formula, system, functional, remark, lower bound of the common logarithm of the bare Ge to SiO2 uptake-rate ratio at T = 400 °C, lower bound of the common logarithm of the bare Ge to SiO2 uptake-rate ratio at T = 500 °C, lower bound of the common logarithm of the bare Ge to SiO2 uptake-rate ratio at T = 600 °C, "upper limit of the log10 uptake rate ratio, bare Ge vs. SiO2, at 400 °C", "upper limit of the log10 uptake rate ratio, bare Ge vs. SiO2, at 500 °C", "upper limit of the log10 uptake rate ratio, bare Ge vs. SiO2, at 600 °C"
bare Ge(100) in the p(2×2) buckled-dimer reconstruction relative to OH-terminated amorphous SiO2 (4.1 groups/nm²), "initial uptake of PH3 with no inhibitor, precursor partial pressure 10 Pa", transition-state theory on rev-vdW-DF2//r2SCAN+rVV10 (no better than guessing on published processes), "this method missed its lab check on sticking probabilities; first steps on ideal surfaces, not a film's selectivity; one patch of a glass that a learned potential made; the limits are for a further step that takes 1 s or no time; the slab has a lower form; this approach missed its lab check on selectivity; uptake on bare Ge may be too low", 8.9, 6.1, 3.9, 19.5, 17.1, 15.2